Computed values

formula & symmetry & system & functional & remark & result \\
\hline
HfWC2 & Pmm2 & on the lattice of TaWC2 & DFT-PBEsol & - & DOS near E$_F$ (about ±0.2 eV) 0.698 states/eV per atom; mean Fermi speed 3.230 10⁵ m/s \\
tetragonal InLiO & P4/mmm, tetragonal & ε$_{biax}$ = -2.25% in the (001) plane & DFT-PBEsol & without LO-TO splitting & highest phonon wavenumber at q = 0 (without LO–TO splitting) 376 cm⁻¹ \\